Calculated properties

gas-phase dissociation SiCpMe2 → SiCpMe + CH3
functional: PBE0-D3(BJ)//ωB97X-D3(BJ)
remark: not checked against measurements
BDE at 0 K: 2.19 eV